HISS run on C replacing O, plus added H, near the interface of an amorphous HfO2 layer on amorphous InGaZnO4, distance from interface 1 into the amorphous InGaZnO4: 0.9 Å (remark: one site in one model; includes a wider rearrangement of the stack; not checked against measurements) finished: binding energy Eb referenced to an isolated H atom, positive for a bound state, with the defect charge unchanged at +2 = 0.98 eV, binding energy Eb referenced to an isolated H atom, positive for a bound state, with the defect charge unchanged at +1 = 2.33 eV, binding energy Eb referenced to an isolated H atom, positive for a bound state, with the defect charge unchanged at 0 = 1.57 eV, binding energy Eb referenced to an isolated H atom, positive for a bound state, with the defect charge unchanged at -1 = 4.32 eV
HSE06 run on two-Si-coordinated N dangling bond with extra H near the interface of Si3N4 and the polar faces of Al0.25Ga0.75N, 3.4 Å inside the a-Si3N4 layer, measured from interface 2 with the N-face (000-1) of Al0.25Ga0.75N (remark: one site in one model; a lower structure may be missing; not checked against measurements) finished: energy cost of removing the bound H as a free atom with EF at mid-gap of Al0.25Ga0.75N = 4.41 eV, binding energy relative to an isolated H atom with the Fermi level at the conduction band minimum of Al0.25Ga0.75N (positive = bound) = 2.65 eV
HISS run on N replacing O, plus added H, near the interface of an amorphous Al2O3 layer on amorphous InGaZnO4, distance from interface 1 into the amorphous InGaZnO4: 2.5 Å (remark: one site in one model; includes a wider rearrangement of the stack; the passivant doesn't stay bonded at the defect; an unsure charge correction; not checked against measurements) finished: binding energy Eb referenced to an isolated H atom, positive for a bound state, with the defect charge unchanged at +4 = 2.60 eV, H binding energy with EF at the valence band edge of a-InGaZnO4 (free-atom reference, positive = bound) = 5.89 eV, dissociation energy for release of a free H atom, EF at midgap of a-InGaZnO4 = 4.11 eV
HISS run on substitutional Pt on the Si site with added H near the SiO2/Si(001) interface, 3.6 Å from interface 1 on the Si side (remark: one site in one model; not checked against measurements) finished: binding energy relative to an isolated H atom with the Fermi level at the Si conduction band minimum (positive = bound) = 2.61 eV
r²SCAN run on B_Si + H near the 4H-SiC/SiO2 interface (polar faces), 3.7 Å into the 4H-SiC from its (0001) silicon-face interface with SiO2 (interface 1) (remark: one site in one model; not checked against measurements) finished: binding energy Eb referenced to an isolated H atom, positive for a bound state, with the defect charge unchanged at 0 = 3.95 eV, binding energy Eb referenced to an isolated H atom, positive for a bound state, with the defect charge unchanged at -1 = 1.05 eV, E_bind relative to an isolated H atom (Fermi energy at the 4H-SiC VBM, positive for exothermic binding) = 3.95 eV, energy released on binding a free H atom with the Fermi level in the middle of the 4H-SiC band gap = 2.74 eV, energy gain on capture of a neutral H atom from vacuum (Fermi level at the 4H-SiC conduction-band minimum, positive if exothermic) = 1.44 eV
HISS run on N on O's site with added H near the interface of amorphous SiO2 on amorphous InGaZnO4, 3.0 Å into the amorphous InGaZnO4 from interface 1 (remark: one site in one model; includes a wider rearrangement of the stack; an unsure charge correction; the passivant doesn't stay bonded at the defect; not checked against measurements) finished: binding energy Eb referenced to an isolated H atom, positive for a bound state, with the defect charge unchanged at +5 = 3.08 eV, H binding energy with EF at the valence band edge of a-InGaZnO4 (free-atom reference, positive = bound) = 6.18 eV, dissociation energy for release of a free H atom, EF at midgap of a-InGaZnO4 = 4.40 eV
HISS run on V_O + H near the interface of amorphous Al2O3 on single-layer MoS2, distance from interface 1 into the amorphous Al2O3: 1.5 Å (remark: one site in one model; includes a wider rearrangement of the stack; a lower structure may be missing; not checked against measurements) finished: binding energy (positive if bound) relative to a free H atom, Fermi level at the CBM of monolayer MoS2 = 2.33 eV
HISS run on N replacing O, plus added H, near the interface of an amorphous HfO2 layer on amorphous InGaZn4O7, distance from interface 1 into the amorphous InGaZn4O7: 0.5 Å (remark: one site in one model; the defect moves or rebonds away from this site; the passivant doesn't stay bonded at the defect; includes a wider rearrangement of the stack; its depth differs with its charge; not checked against measurements) finished: binding energy Eb referenced to an isolated H atom, positive for a bound state, with the defect charge unchanged at +3 = 3.52 eV
HSE06 run on an O vacancy with added H near the interface of amorphous ZrO2 on amorphous SiO2, 1.2 Å into the amorphous ZrO2 from interface 1 (remark: one site in one model; the defect moves or rebonds away from this site; a lower structure may be missing; the passivant doesn't stay bonded at the defect; includes a wider rearrangement of the stack; an unsure charge correction; its depth differs with its charge; not checked against measurements) finished: H binding energy with EF at the valence band edge of a-ZrO2 (free-atom reference, positive = bound) = 5.91 eV, dissociation energy for release of a free H atom, EF at midgap of a-ZrO2 = 3.38 eV
HSE06 run on regular As-As bond with an added H atom near the Al2O3/As-terminated GaAs(001) interface, 1.0 Å deep in GaAs, interface 1, top As-terminated GaAs(001)/Al2O3 interface (remark: one site in one model; includes a wider rearrangement of the stack; not checked against measurements) finished: binding energy with respect to free atomic hydrogen (positive if favorable) for a Fermi level at the GaAs valence band edge = 1.85 eV